{"formula": "Y₃Re", "sg": "Pnma, no. 62", "xc": "DFT (r2SCAN)", "magnetic moment [μB/atom]": 0.04}